Q: What does r2SCAN+rVV10 give for the reaction H* + H* → H2(g) (recombinative desorption) at the two atoms of one dimer (Si-H and Si-H) on H-covered Si(001)-2×1 (in-plane supercell area 2.36 nm²)?
A: The zero-point correction to the activation barrier is -0.10 eV and the zero-point correction to the reaction energy (to the separated products) is -0.16 eV.

Q: What does HSE06 on r2SCAN geometries give for an O atom (bonded to 1 In, 1 Ga and 1 Zn; 2.79 Å from the defect) at an O vacancy holding one H (charge +1; as H on metal; the missing O was bonded to 2 Ga and 1 Zn; nearest metals Ga at 1.8 Å, Ga at 2.0 Å, Zn at 2.7 Å, Zn at 2.9 Å and Zn at 3.2 Å) in a-InGaZnO4 obtained at a quenching rate of 3 K ps⁻¹ (remark: such values missed their lab check; a learned potential made the glass)?
A: The quadrupole coupling C_Q of ¹⁷O is -4.88 MHz.

Q: What does PBEsol ΔSCF on r2SCAN+rVV10 geometries give for a C atom (in C3H7Cl2Si; bonded to 3 H and C) of the adsorbed product of the step O-H* + Si(nPr)Cl3 → O-Si(nPr)Cl2* + HCl on SiO2 (amorphous, 4.1 surface OH per nm²) (at a coverage of 0.69/nm²) (remark: not checked against measurements; one small patch, and a learned potential made the glass; the surface is metastable, as it has a lower form; the product may have lower forms)?
A: The core-level C 1s binding-energy shift (relative to C bonded to 3 H and C in gaseous Si(nPr)Cl3) is -0.74 eV.

Task: estimate the r2SCAN with semicore states result for an O atom (bonded to 4 In at 2.09 to 2.31 Å) (the higher in coupling of 2 such) in amorphous In2O3 (defect-free quenched configuration #3) (remark: such values missed their lab check; a learned potential made the glass).
Answer: quadrupole coupling C_Q of ¹⁷O 2.96 MHz